Relaxed structures from a DFT study of a Ge vacancy near the interface of SiO2 on Ge(001)

They can include metastable forms and reference structures, such as a clean host or a free molecule. Learned potentials proposed many of the starting structures, and made any amorphous part.

A periodic cell (Ge95H4O71Si30, charge -1, net moment 1 μB), relaxed in r2SCAN:
200
Lattice="11.3532 0 0 0 11.3532 0 -0.0758 -0.4005 28.642" pbc="T T T"
O 0.021 5.625 0.387
O 5.672 11.13 0.409
Ge 9.866 10.044 0.655
Ge 6.923 6.844 0.838
Ge 10.284 4.324 0.895
Ge 6.704 1.08 1.02
Ge 3.687 3.635 1.107
Ge 4.545 9.978 1.135
Ge 2.041 1.798 1.17
Ge 1.169 6.726 1.171
Ge 8.46 5.437 2.173
Ge 11.207 8.511 2.192
Ge 0.074 2.688 2.329
Ge 8.468 11.233 2.264
Ge 5.504 2.664 2.409
Ge 5.68 8.275 2.411
Ge 2.891 11.239 2.435
Ge 2.743 5.413 2.476
Ge 9.856 6.962 3.632
Ge 9.928 1.259 3.69
Ge 7.069 4.061 3.692
Ge 1.366 9.772 3.696
Ge 4.218 6.87 3.788
Ge 7.147 9.734 3.762
Ge 4.272 1.206 3.939
Ge 1.353 4.054 3.927
Ge 8.495 2.653 5.131
Ge 2.774 8.326 5.145
Ge 11.33 11.179 5.149
Ge 5.678 5.466 5.176
Ge 11.258 5.554 5.17
Ge 8.522 8.308 5.187
Ge 5.715 11.115 5.241
Ge 2.814 2.626 5.295
Ge 1.375 1.196 6.645
Ge 7.124 1.221 6.616
Ge 4.272 4.059 6.643
Ge 9.876 4.091 6.582
Ge 1.377 6.917 6.61
Ge 7.08 6.894 6.602
Ge 4.217 9.709 6.596
Ge 9.948 9.732 6.6
Ge 11.315 2.668 7.999
Ge 2.819 5.482 8.02
Ge 8.481 5.474 8.043
Ge 5.635 8.287 8.008
Ge 2.807 11.12 8.042
Ge 8.528 11.142 8.022
Ge 5.691 2.626 8.055
Ge -0.009 8.326 8.066
Ge 4.237 1.192 9.446
Ge 9.93 1.238 9.423
Ge 1.404 4.046 9.447
Ge 7.068 9.711 9.407
Ge 7.099 4.056 9.497
Ge 4.239 6.88 9.458
Ge 9.921 6.871 9.476
Ge 1.412 9.719 9.515
Ge 5.658 11.106 10.844
Ge -0.011 -0.138 10.863
Ge 2.822 2.616 10.869
Ge 8.541 2.618 10.89
Ge 0.01 5.452 10.907
Ge 5.639 5.457 10.892
Ge 2.841 8.266 10.915
Ge 8.459 8.289 10.851
Ge 7.069 1.192 12.241
Ge 9.88 9.77 12.191
Ge 1.443 1.198 12.346
Ge 4.263 3.992 12.309
Ge 7.061 6.869 12.323
Ge 4.266 9.694 12.313
Ge 10.002 3.986 12.357
Ge 1.46 6.816 12.37
Ge -0.011 8.404 13.55
Ge 2.926 -0.181 13.733
Ge 5.603 2.481 13.705
Ge 8.489 5.392 13.671
Ge 8.424 11.109 13.662
Ge 2.863 5.288 13.85
Ge 5.645 8.283 13.791
Ge 0.095 2.603 13.883
Ge 9.926 6.938 14.871
Ge 9.898 1.109 15.072
Ge 7.019 3.954 15.064
Ge 1.465 9.706 15.063
Ge 3.883 1.532 15.241
Ge 4.217 6.825 15.225
Ge 6.967 9.815 15.195
Ge 1.376 4.034 15.581
Ge 0.406 6.204 16.292
Ge 8.718 8.494 16.322
Ge 8.752 2.797 16.357
Ge 2.298 7.833 16.384
Ge 11.113 10.833 16.414
Ge 5.389 0.007 16.451
O 10.055 4.005 16.524
Ge 5.546 5.195 16.575
O 10.128 9.424 16.807
O 1.962 3.147 17.113
H 9.857 4.642 17.23
O 6.534 1.034 17.361
O 6.769 5.829 17.75
O 10.767 6.249 17.824
H 2.547 8.225 17.838
O 4.541 10.466 17.779
O 8.25 7.977 17.945
O -0.036 -0.015 18.115
O 8.525 2.462 18.096
O 5.582 8.077 18.168
Si 6.943 7.247 18.51
Si 7.079 1.936 18.579
Si 2.178 3.633 18.646
O 1.411 5.032 18.8
O 6.151 3.219 18.868
Si 5.079 9.436 18.894
O 3.728 3.944 19.003
O 8.843 10.701 19.144
Si 0.098 5.845 19.229
Si 10.443 10.866 19.387
O 6.343 10.001 19.716
O 1.669 2.649 19.861
Si 5.084 3.869 19.861
O 7.135 1.12 19.97
O 0.663 7.129 20.002
O 3.927 9.05 19.954
O 10.917 9.471 20.038
O 10.393 4.987 20.098
O 7.16 7.197 20.138
Si 7.575 10.928 20.124
O 5.504 5.34 20.362
O 10.667 0.639 20.511
Si 0.377 8.423 20.902
Si 6.756 5.996 21.144
O 9.328 2.793 21.191
O 4.983 3.05 21.249
O 8.005 4.987 21.241
Si 9.492 4.394 21.299
Si 3.315 8.522 21.339
O 3.283 6.896 21.393
O 1.786 9.052 21.413
Si 1.605 3.015 21.452
O 1.671 4.655 21.534
Si 10.325 1.627 21.706
O 7.937 10.655 21.675
O 0.327 2.36 22.159
O 10.945 7.879 22.218
Si 2.595 5.752 22.314
O 2.808 2.463 22.38
Si 4.167 3.299 22.627
O 4.175 9.092 22.59
O 10.251 4.723 22.701
O 6.341 6.395 22.673
O 9.684 0.798 22.949
Si 8.219 0.115 23.047
O 3.784 4.848 22.961
O 7.16 1.319 23.258
O 4.825 0.174 23.434
O 1.655 6.535 23.377
Si 0.316 7.436 23.603
O 5.035 2.753 23.857
Si 4.373 10.045 23.88
Si 5.762 1.33 24.059
O 8.256 5.384 24.134
Si 9.847 5.199 24.189
Si 6.998 6.375 24.168
O 0.692 8.811 24.339
O 8.045 10.428 24.273
O 10.631 6.58 24.493
O 7.541 7.859 24.471
O 2.96 10.199 24.635
O 5.56 9.49 24.843
Si 7.162 9.315 25.049
O 10.159 4.155 25.389
O 6.098 5.84 25.429
Si 1.718 9.484 25.365
O 6.021 1.105 25.647
O 8.251 2.459 26.046
O 2.333 8.311 26.294
O 0.877 10.549 26.256
Si 9.159 3.695 26.585
O 7.599 9.358 26.617
Si 6.797 2.087 26.679
O 5.952 3.487 26.75
H 9.606 7.817 26.658
Si 6.497 5.019 26.796
O 8.128 4.926 26.942
Si 8.641 8.505 27.542
O 9.911 3.23 27.929
Si 2.502 8.292 27.896
Si 0.873 10.811 27.858
O 1.732 0.797 28.135
O 7.053 1.448 28.123
O 5.905 5.713 28.141
H 3.958 3.567 28.306
O 4.004 8.693 28.307
O 2.07 6.845 28.427
O 7.904 7.497 28.542
O 1.525 9.455 28.521
O 10.796 -0.383 28.588

A periodic cell (Ge95H4O71Si30, charge -1, net moment 1 μB), relaxed in r2SCAN:
200
Lattice="11.3532 0 0 0 11.3532 0 -0.0758 -0.4005 28.642" pbc="T T T"
O 0.022 5.616 0.388
O 5.671 11.124 0.407
Ge 9.87 10.037 0.658
Ge 6.926 6.843 0.837
Ge 10.286 4.316 0.906
Ge 6.706 1.07 1.022
Ge 3.69 3.627 1.099
Ge 4.545 9.97 1.132
Ge 2.043 1.79 1.16
Ge 1.171 6.719 1.167
Ge 8.46 5.434 2.172
Ge 11.209 8.503 2.189
Ge 0.079 2.675 2.327
Ge 8.47 11.225 2.265
Ge 5.504 2.658 2.405
Ge 5.682 8.27 2.409
Ge 2.889 11.232 2.428
Ge 2.746 5.404 2.469
Ge 9.856 6.956 3.629
Ge 9.931 1.25 3.687
Ge 7.07 4.055 3.687
Ge 1.367 9.764 3.691
Ge 4.221 6.861 3.782
Ge 7.148 9.727 3.759
Ge 4.27 1.2 3.932
Ge 1.36 4.04 3.921
Ge 8.498 2.647 5.123
Ge 2.775 8.317 5.137
Ge 11.331 11.168 5.146
Ge 5.68 5.458 5.172
Ge 11.259 5.538 5.153
Ge 8.521 8.301 5.185
Ge 5.713 11.109 5.231
Ge 2.818 2.615 5.298
Ge 1.375 1.183 6.644
Ge 7.124 1.214 6.602
Ge 4.279 4.05 6.641
Ge 9.88 4.084 6.573
Ge 1.377 6.895 6.589
Ge 7.079 6.887 6.6
Ge 4.218 9.703 6.585
Ge 9.949 9.722 6.596
Ge 11.317 2.662 7.993
Ge 2.817 5.471 8.01
Ge 8.487 5.468 8.035
Ge -0.013 8.292 8.042
Ge 5.632 8.285 8.002
Ge 2.807 11.101 8.039
Ge 8.523 11.139 8.011
Ge 5.704 2.619 8.05
Ge 4.243 1.185 9.43
Ge 9.916 1.241 9.41
Ge 1.411 4.036 9.442
Ge 4.229 6.878 9.446
Ge 7.069 9.706 9.4
Ge 7.116 4.051 9.494
Ge 9.922 6.858 9.479
Ge 1.406 9.671 9.485
Ge 8.457 8.287 10.849
Ge 5.665 11.11 10.834
Ge 11.316 11.157 10.791
Ge 2.835 2.601 10.859
Ge 8.562 2.631 10.911
Ge 0.008 5.427 10.905
Ge 5.646 5.468 10.863
Ge 2.82 8.232 10.927
Ge 1.415 1.122 12.238
Ge 7.08 1.188 12.236
Ge 9.867 9.775 12.189
Ge 4.285 4.01 12.283
Ge 7.065 6.857 12.317
Ge 4.279 9.669 12.283
Ge 10.052 3.971 12.404
Ge 1.425 6.782 12.4
Ge 11.313 8.408 13.559
Ge 8.458 -0.188 13.681
Ge 5.695 2.576 13.691
Ge 8.471 5.369 13.683
Ge 2.873 11.114 13.655
Ge 0.116 2.427 13.837
Ge 5.628 8.276 13.787
Ge 2.899 5.277 13.857
Ge 9.752 7.061 14.862
Ge 3.913 1.509 15.035
Ge 1.412 9.74 15.077
Ge 6.879 9.922 15.138
Ge 9.778 1.253 15.189
Ge 7.174 3.89 15.182
Ge 4.223 6.804 15.254
Ge 1.962 3.374 15.379
O 0.518 4.732 15.968
H 11.066 4.234 16.3
Ge 8.592 8.629 16.314
Ge 0.185 6.511 16.384
Ge 2.297 7.865 16.378
Ge 11.038 10.903 16.4
Ge 5.352 0.099 16.487
Ge 9.15 3.229 16.599
Ge 5.601 5.177 16.56
O 10.098 9.437 16.742
O 2.128 2.96 17.185
O 6.533 1.099 17.346
O 6.747 5.866 17.769
H 2.513 8.235 17.845
O 4.531 10.519 17.794
O 10.704 6.363 17.948
O 8.178 8.062 17.927
O -0.031 -0.047 18.121
O 8.579 2.507 18.157
O 5.534 8.098 18.21
Si 6.914 7.283 18.526
Si 7.118 1.992 18.559
Si 2.22 3.595 18.664
O 1.334 4.935 18.713
O 6.152 3.251 18.857
Si 5.065 9.481 18.913
O 3.732 4.04 19.048
O 8.861 10.699 19.161
Si 0.103 5.806 19.26
Si 10.465 10.828 19.401
O 6.348 10.032 19.711
O 7.146 1.146 19.938
O 1.741 2.617 19.895
Si 5.104 3.9 19.873
O 3.91 9.122 19.976
O 10.935 9.398 19.992
O 10.424 4.938 20.139
O 0.739 7.05 20.063
O 7.191 7.21 20.145
Si 7.583 10.96 20.119
O 5.541 5.356 20.393
O 10.711 0.574 20.55
Si 0.393 8.379 20.899
O 9.348 2.753 21.213
O 4.99 3.056 21.247
Si 6.8 6.008 21.159
Si 9.51 4.356 21.327
O 8.035 4.981 21.259
O 3.319 6.916 21.391
Si 3.318 8.544 21.352
O 1.779 9.043 21.428
Si 1.643 3.007 21.475
O 1.711 4.651 21.522
Si 10.36 1.595 21.722
O 7.938 10.688 21.672
O 0.357 2.346 22.161
O 10.941 7.864 22.217
Si 2.624 5.762 22.298
O 2.833 2.475 22.431
Si 4.197 3.316 22.637
O 4.174 9.111 22.605
O 10.264 4.683 22.733
O 6.385 6.414 22.686
O 9.713 0.779 22.971
O 3.816 4.869 22.957
Si 8.236 0.121 23.055
O 7.186 1.332 23.274
O 4.839 0.191 23.442
O 1.674 6.538 23.357
Si 0.331 7.43 23.596
O 5.076 2.776 23.862
Si 4.379 10.065 23.892
Si 5.783 1.343 24.066
Si 9.871 5.19 24.211
O 8.282 5.393 24.16
Si 7.022 6.379 24.188
O 0.71 8.81 24.324
O 8.051 10.426 24.271
O 10.665 6.569 24.5
O 7.552 7.864 24.51
O 2.966 10.218 24.65
O 5.566 9.501 24.853
Si 7.167 9.327 25.062
O 10.176 4.155 25.42
O 6.112 5.832 25.436
Si 1.723 9.486 25.361
O 6.029 1.105 25.654
O 8.259 2.458 26.053
O 2.338 8.311 26.288
O 0.868 10.539 26.253
Si 9.165 3.69 26.603
O 7.604 9.386 26.631
Si 6.805 2.083 26.687
H 9.602 7.827 26.653
O 5.958 3.482 26.762
Si 6.503 5.013 26.806
O 8.134 4.919 26.963
Si 8.64 8.512 27.543
O 9.909 3.212 27.948
Si 2.502 8.286 27.89
Si 0.872 10.804 27.854
O 1.733 0.789 28.126
O 7.064 1.44 28.129
O 5.904 5.707 28.148
H 3.961 3.559 28.298
O 4.004 8.681 28.307
O 2.064 6.839 28.417
O 7.896 7.496 28.53
O 1.526 9.449 28.517
O 10.8 -0.388 28.593

A periodic cell (Ge95H4O71Si30, charge -2), relaxed in r2SCAN:
200
Lattice="11.3532 0 0 0 11.3532 0 -0.0758 -0.4005 28.642" pbc="T T T"
O 0.015 5.606 0.382
O 5.661 11.128 0.381
Ge 9.873 10.015 0.67
Ge 6.918 6.856 0.838
Ge 10.292 4.307 0.936
Ge 6.707 1.067 0.999
Ge 3.678 3.619 1.1
Ge 4.546 9.972 1.122
Ge 2.031 1.789 1.187
Ge 1.161 6.705 1.173
Ge 8.464 5.449 2.164
Ge 11.208 8.49 2.201
Ge 8.459 11.215 2.256
Ge 5.502 2.649 2.391
Ge 0.068 2.667 2.354
Ge 5.662 8.265 2.409
Ge 2.886 11.222 2.429
Ge 2.733 5.392 2.474
Ge 9.848 6.946 3.639
Ge 9.906 1.241 3.69
Ge 7.056 4.062 3.668
Ge 1.358 9.76 3.692
Ge 4.197 6.859 3.781
Ge 7.132 9.717 3.756
Ge 4.267 1.193 3.927
Ge 1.349 4.033 3.934
Ge 8.467 2.641 5.114
Ge 2.749 8.306 5.138
Ge 11.304 11.155 5.139
Ge 5.655 5.447 5.156
Ge 11.239 5.524 5.166
Ge 8.498 8.285 5.182
Ge 5.694 11.092 5.231
Ge 2.803 2.599 5.294
Ge 1.348 1.169 6.631
Ge 7.097 1.205 6.595
Ge 4.255 4.043 6.627
Ge 9.847 4.064 6.574
Ge 1.352 6.887 6.592
Ge 7.049 6.867 6.592
Ge 4.188 9.687 6.585
Ge 9.921 9.707 6.587
Ge 5.654 2.595 8.031
Ge 11.283 2.633 7.986
Ge 8.441 5.438 8.033
Ge 2.79 5.454 7.999
Ge 5.597 8.258 7.995
Ge 11.302 8.278 8.035
Ge 2.765 11.087 8.032
Ge 8.49 11.117 7.998
Ge 4.192 1.174 9.42
Ge 9.893 1.196 9.403
Ge 1.374 4.019 9.418
Ge 4.198 6.85 9.447
Ge 7.017 9.697 9.382
Ge 7.055 4.008 9.482
Ge 9.877 6.84 9.459
Ge 1.366 9.653 9.478
Ge 2.776 2.587 10.846
Ge 8.399 8.264 10.812
Ge 5.59 11.081 10.819
Ge 11.286 11.125 10.815
Ge 8.486 2.554 10.87
Ge 5.587 5.41 10.871
Ge 11.322 5.409 10.871
Ge 2.792 8.232 10.907
Ge 6.994 1.146 12.233
Ge 9.802 9.725 12.184
Ge 1.404 1.097 12.254
Ge 4.22 3.944 12.305
Ge 9.946 3.942 12.3
Ge 1.394 6.778 12.348
Ge 6.999 6.853 12.277
Ge 4.202 9.682 12.305
Ge 11.269 8.357 13.535
Ge 8.429 5.354 13.585
Ge 2.88 -0.182 13.745
Ge 11.191 2.28 13.712
Ge 5.606 2.491 13.718
Ge 5.528 8.209 13.745
Ge 8.281 11.005 13.662
Ge 2.85 5.31 13.807
Ge 9.854 6.865 14.838
Ge 1.362 9.698 15.027
Ge 9.643 1.019 15.124
Ge 6.94 4.082 15.058
O 0.748 2.75 15.197
Ge 4.22 6.759 15.243
Ge 6.853 9.678 15.168
Ge 3.874 1.546 15.257
Ge 1.618 4.175 15.751
Ge 8.743 2.983 16.27
Ge 0.338 6.194 16.285
Ge 2.249 7.825 16.306
Ge 8.581 8.335 16.321
Ge 5.393 -0.025 16.394
H 9.93 3.942 16.382
Ge 10.951 10.719 16.412
Ge 5.225 4.925 16.677
O 9.983 9.29 16.803
O 6.688 0.832 17.304
O 2.32 3.508 17.298
O 4.468 10.523 17.737
O 10.756 6.118 17.825
H 2.481 8.248 17.758
O 8.082 7.676 17.894
O 8.402 2.651 18.003
O 6.345 5.66 17.95
O 5.477 8.127 18.04
O -0.04 -0.25 18.129
Si 7.087 1.855 18.48
Si 6.686 7.126 18.486
O 5.87 2.86 18.822
Si 2.437 4.026 18.82
Si 5.02 9.469 18.817
O 1.635 5.418 18.938
Si 0.175 6.032 19.226
O 8.875 10.43 19.197
O 3.927 4.416 19.342
Si 10.406 10.929 19.443
O 6.297 10.036 19.616
O 0.433 7.52 19.794
O 7.352 1.082 19.881
O 1.876 2.916 19.895
O 3.917 9.078 19.93
Si 5.231 3.729 20
O 10.317 1.032 20.14
O 6.753 7.206 20.136
Si 7.581 10.85 20.073
O 10.725 5.062 20.233
O 11.008 9.912 20.552
O 6.222 4.767 20.697
Si 0.399 8.576 20.997
O 4.798 2.829 21.275
O 9.203 3.155 21.265
Si 6.956 6.063 21.256
Si 3.398 8.523 21.337
Si 9.718 4.686 21.422
O 8.526 5.748 21.385
O 3.394 6.893 21.385
Si 10.154 1.855 21.497
Si 1.592 3.15 21.481
O 1.874 9.021 21.497
O 1.679 4.777 21.664
O 7.814 10.603 21.658
O 0.239 2.434 21.924
O 11.072 7.786 22.251
Si 2.71 5.802 22.373
O 2.656 2.556 22.555
O 4.279 9.085 22.579
O 9.615 0.887 22.688
Si 4.111 3.256 22.677
O 6.439 6.422 22.77
Si 8.198 0.152 22.942
O 10.472 4.765 22.864
O 3.897 4.852 22.944
O 7.145 1.354 23.21
O 4.844 0.177 23.424
O 1.854 6.63 23.48
Si 0.456 7.452 23.658
O 4.997 2.735 23.907
Si 4.458 10.033 23.872
Si 5.773 1.334 24.051
O 8.406 5.444 24.232
Si 7.131 6.421 24.243
O 8.142 10.501 24.216
Si 10 5.251 24.323
O 0.752 8.89 24.311
O 7.682 7.91 24.525
O 10.813 6.619 24.622
O 3.067 10.161 24.672
O 5.679 9.518 24.814
Si 7.285 9.391 25.025
Si 1.781 9.502 25.37
O 10.259 4.193 25.523
O 6.217 5.887 25.494
O 6.089 1.091 25.626
O 8.313 2.465 26.048
O 2.321 8.291 26.297
O 0.946 10.575 26.253
O 7.728 9.494 26.589
Si 6.849 2.081 26.66
O 6.001 3.48 26.71
Si 9.211 3.68 26.652
H 9.595 7.78 26.699
Si 6.55 5.005 26.838
O 8.176 4.898 27.035
Si 8.638 8.528 27.542
Si 2.497 8.276 27.898
Si 0.881 10.803 27.859
O 9.923 3.157 27.995
O 7.077 1.443 28.109
O 1.719 0.797 28.151
O 5.908 5.628 28.194
H 3.929 3.542 28.292
O 4.001 8.677 28.298
O 2.064 6.831 28.43
O 7.724 7.567 28.433
O 1.526 9.444 28.521
O 10.787 10.934 28.558

A periodic cell (Ge95H4O71Si30), relaxed in HSE06:
200
Lattice="11.3532 0 0 0 11.3532 0 -0.0758 -0.4005 28.642" pbc="T T T"
O 11.343 5.621 0.41
O 5.643 11.111 0.435
Ge 9.865 10.036 0.641
Ge 10.268 4.318 0.919
Ge 6.906 6.863 0.854
Ge 6.68 1.061 1.018
Ge 3.674 3.622 1.113
Ge 1.154 6.724 1.146
Ge 2.024 1.79 1.172
Ge 4.529 9.957 1.162
Ge 8.45 5.447 2.181
Ge 11.199 8.504 2.188
Ge 0.062 2.679 2.342
Ge 8.457 11.22 2.254
Ge 5.49 2.649 2.415
Ge 5.665 8.263 2.448
Ge 2.871 11.228 2.438
Ge 2.727 5.412 2.463
Ge 9.847 6.96 3.638
Ge 9.909 1.247 3.69
Ge 7.053 4.058 3.69
Ge 1.348 9.762 3.7
Ge 4.193 6.853 3.802
Ge 7.143 9.729 3.77
Ge 4.254 1.195 3.943
Ge 1.344 4.053 3.927
Ge 8.479 2.645 5.129
Ge 5.658 5.448 5.182
Ge 11.242 5.546 5.172
Ge 2.752 8.315 5.151
Ge 8.511 8.3 5.197
Ge 5.701 11.104 5.243
Ge 11.31 11.168 5.151
Ge 2.799 2.618 5.297
Ge 1.359 1.183 6.646
Ge 7.11 1.212 6.615
Ge 9.862 4.079 6.584
Ge 1.358 6.903 6.616
Ge 7.06 6.881 6.601
Ge 4.203 9.694 6.597
Ge 9.937 9.72 6.609
Ge 4.259 4.038 6.652
Ge 11.298 2.652 8.003
Ge 2.801 5.464 8.019
Ge 8.458 5.459 8.041
Ge 5.617 8.272 8.013
Ge 2.793 11.102 8.042
Ge 8.512 11.131 8.023
Ge 5.678 2.601 8.065
Ge 11.328 8.311 8.075
Ge 9.912 1.222 9.429
Ge 1.396 4.025 9.448
Ge 7.055 9.698 9.407
Ge 4.232 1.158 9.456
Ge 7.08 4.039 9.502
Ge 4.216 6.86 9.459
Ge 9.893 6.857 9.473
Ge 1.401 9.701 9.52
Ge 2.819 2.586 10.867
Ge 8.519 2.601 10.898
Ge -0.015 5.433 10.889
Ge 5.612 5.437 10.894
Ge 2.823 8.241 10.924
Ge 8.441 8.282 10.856
Ge 5.648 11.07 10.868
Ge -0.027 11.194 10.862
Ge 9.867 9.755 12.198
Ge 1.446 1.161 12.332
Ge 7.058 1.173 12.262
Ge 4.25 3.966 12.32
Ge 10.002 3.961 12.349
Ge 7.019 6.868 12.314
Ge 4.265 9.636 12.341
Ge 1.404 6.803 12.357
Ge 8.498 5.427 13.624
Ge 11.31 8.387 13.573
Ge 5.545 2.419 13.742
Ge 2.929 11.135 13.726
Ge 8.431 11.099 13.681
Ge 2.789 5.257 13.808
Ge 0.111 2.572 13.868
Ge 5.634 8.233 13.864
Ge 9.87 6.945 14.911
Ge 7.25 3.759 14.954
Ge 9.954 1.068 15.086
Ge 1.457 9.688 15.058
Ge 4.031 6.818 15.211
Ge 6.978 9.809 15.216
Ge 3.814 1.484 15.285
Ge 1.37 4.026 15.557
Ge 0.307 6.147 16.327
Ge 5.398 -0.011 16.421
Ge 9.014 2.852 16.365
Ge 2.175 7.814 16.427
Ge 8.732 8.538 16.39
Ge 11.177 10.835 16.45
H 10.064 3.953 16.528
O 4.728 5.795 16.558
Ge 6.229 4.986 16.799
O 10.19 9.421 16.755
O 1.995 3.197 17.095
O 6.51 1.143 17.239
O 10.648 6.147 17.816
O 4.633 10.401 17.751
O 7.175 5.871 17.943
H 2.513 8.191 17.866
O 8.499 2.595 18.049
O 0.018 -0.037 18.15
O 8.348 8.161 18.069
O 5.721 8.038 18.305
Si 7.042 2.046 18.444
O 6.082 3.394 18.62
Si 2.174 3.696 18.629
Si 7.132 7.33 18.677
O 1.344 5.053 18.769
Si 5.164 9.432 18.921
O 3.706 4.073 19.007
O 8.87 10.927 19.133
Si 0.012 5.827 19.222
Si 10.47 10.907 19.429
O 6.401 10.089 19.712
O 7.025 1.265 19.847
O 1.688 2.684 19.822
Si 5.092 3.991 19.795
O 0.566 7.154 19.925
O 3.984 9.079 19.952
Si 7.573 -0.247 20.085
O 10.806 9.471 20.073
O 10.38 4.972 20.158
O 5.595 5.434 20.291
O 7.337 7.233 20.292
O 10.798 0.632 20.569
Si 0.342 8.425 20.872
O 5.079 3.129 21.15
O 9.388 2.744 21.217
Si 6.824 5.991 21.199
O 7.997 4.899 21.287
Si 3.305 8.557 21.307
O 1.77 9.07 21.294
Si 1.654 3.037 21.418
Si 9.501 4.347 21.352
O 3.276 6.931 21.365
O 1.702 4.673 21.512
O 7.96 10.863 21.622
Si 10.416 1.616 21.756
O 0.409 2.381 22.178
O 10.997 7.857 22.222
O 2.907 2.473 22.262
Si 2.626 5.769 22.287
Si 4.243 3.329 22.538
O 4.124 9.14 22.576
O 6.358 6.35 22.712
O 10.245 4.678 22.755
O 3.84 4.866 22.878
O 9.761 0.802 22.999
Si 8.268 0.177 23.059
O 7.226 1.379 23.321
O 4.873 0.204 23.401
O 1.705 6.524 23.378
Si 0.369 7.426 23.608
O 5.089 2.785 23.775
Si 4.38 10.09 23.858
Si 5.79 1.363 24.049
Si 9.874 5.199 24.235
O 8.289 5.415 24.184
Si 7.012 6.372 24.209
O 8.057 10.416 24.204
O 0.756 8.808 24.323
O 10.691 6.567 24.5
O 7.528 7.868 24.472
O 2.981 10.263 24.634
O 5.57 9.518 24.804
Si 7.168 9.336 25.018
O 10.161 4.165 25.446
Si 1.755 9.513 25.356
O 6.111 5.843 25.463
O 5.99 1.145 25.641
O 8.234 2.468 26.075
O 0.886 10.555 26.242
O 2.39 8.355 26.285
Si 9.146 3.694 26.623
O 7.619 9.405 26.579
Si 6.775 2.097 26.692
H 9.532 7.756 26.68
O 5.936 3.496 26.775
Si 6.491 5.019 26.831
O 8.118 4.923 26.986
Si 8.601 8.518 27.537
Si 0.871 10.813 27.843
Si 2.496 8.291 27.889
O 9.88 3.214 27.969
O 1.711 0.804 28.139
O 7.011 1.431 28.123
O 5.899 5.701 28.178
H 3.946 3.552 28.31
O 2 6.85 28.374
O 3.989 8.631 28.368
O 1.535 9.467 28.507
O 7.793 7.596 28.562
O 10.792 10.95 28.569
